DFT results

According to harmonic transition-state theory on optB88-vdW//rev-vdW-DF2, the reaction AlH2(acac)* → AlH(acac)* + H* on Ru(0001) (acac: acetylacetonate) (remark: the same calculation in rev-vdW-DF2 missed its lab check on barriers) has a log10 of the forward rate constant in s⁻¹ (200 °C) of 12.8, a log10 of the forward rate constant in s⁻¹ (300 °C) of 12.9, a log10 of the forward rate constant in s⁻¹ (400 °C) of 13.0, a log10 of the backward rate constant in s⁻¹ (300 °C, per site at unit coverages) of 13.0 and a log10 of the reaction probability per collision from the gas (300 °C) of 0.0.

According to harmonic transition-state theory on r²SCAN+rVV10//rev-vdW-DF2, the reaction CCHCHCHCO* → CHCHCHC* + CO* on Rh(211) (remark: the same calculation in rev-vdW-DF2 missed its lab check on barriers; the slab's lower magnetic state isn't used) has a log10 of the forward rate constant in s⁻¹ (200 °C) of 6.3, a log10 of the forward rate constant in s⁻¹ (300 °C) of 7.6, a log10 of the forward rate constant in s⁻¹ (400 °C) of 8.6 and a log10 of the backward rate constant in s⁻¹ (300 °C, per site at unit coverages) of 0.6.

At the harmonic transition-state theory on optB88-vdW//rev-vdW-DF2 level, the reaction MoCp(CO)2(NO)* → MoCp(CO)(NO)* + CO* on Mo(321) (remark: the same calculation in rev-vdW-DF2 missed its lab check on barriers; the barrier may be too low, as DFT didn't follow the whole path; it probably has a faster way to split) shows a log10 of the forward rate constant in s⁻¹ (200 °C) of 8.0, a log10 of the forward rate constant in s⁻¹ (300 °C) of 8.9, a log10 of the forward rate constant in s⁻¹ (400 °C) of 9.6, a log10 of the backward rate constant in s⁻¹ (300 °C, per site at unit coverages) of 6.4 and a log10 of the reaction probability per collision from the gas (300 °C) of 0.0.

According to harmonic transition-state theory on RPBE//rev-vdW-DF2, the reaction SiH2I2* → SiHI2* + H* on Si-terminated tetragonal MoSi2(112) precovered with 16.9 Si per nm² (1.24 nm² cell) (remark: the surface itself rearranges; the layer rearranges into a lower form than its reference; the layer has a lower arrangement that the search missed; counts from the reactant's rearranged layer; a lower path, on which other bonds change too, may exist; the reactant is unbound in this method, so this means little) has a log10 of the forward rate constant in s⁻¹ (200 °C) of 9.0, a log10 of the forward rate constant in s⁻¹ (300 °C) of 9.6 and a log10 of the forward rate constant in s⁻¹ (400 °C) of 10.1.

According to harmonic transition-state theory on r²SCAN+rVV10//rev-vdW-DF2, the step from cyclo[CH(O)CHCH2CHCHCH]* and O* (initial state) to cyclo[CH(O)CHCHCHCHCH]* and OH* (final state) on the Ir(111) facet (remark: the same calculation in rev-vdW-DF2 missed its lab check on barriers) has a log10 of the forward rate constant in s⁻¹ (200 °C, per site at unit coverages) of -3.0, a log10 of the forward rate constant in s⁻¹ (300 °C, per site at unit coverages) of -0.1, a log10 of the forward rate constant in s⁻¹ (400 °C, per site at unit coverages) of 2.0 and a log10 of the backward rate constant in s⁻¹ (300 °C, per site at unit coverages) of -1.2.